| crystal | space group | functional | result | experiment |
|---|---|---|---|---|
| tetragonal Au3ZnSb2 | I4/mmm | r2SCAN meta-GGA | Sb quadrupolar coupling constant CQ (absolute value) 53.8 MHz; highest Sb NQR frequency 16.1 MHz | - |
| hexagonal Hf3RhIrCuAl3 | P-6 | r2SCAN meta-GGA | average volume of hafnium atoms by Bader partitioning 13.7 Å3; average volume of rhodium atoms by Bader partitioning 25.1 Å3; average volume of iridium atoms by Bader partitioning 28.4 Å3; average volume of copper atoms by Bader partitioning 23.8 Å3; average volume of aluminum atoms by Bader partitioning 10.4 Å3 | - |
| orthorhombic CoAl3 | Pnma | r2SCAN meta-GGA | formation energy -0.35 eV per atom | CoAl3 (phase not stated): formation enthalpy -36.4 kcal/mol (298 K) |
| KLuZnS3 | Cmcm | r2SCAN meta-GGA | average volume of potassium atoms by Bader partitioning 21.6 Å3; average volume of lutetium atoms by Bader partitioning 13.6 Å3; average volume of zinc atoms by Bader partitioning 12.6 Å3; average volume of sulfur atoms by Bader partitioning 31.8 Å3 | - |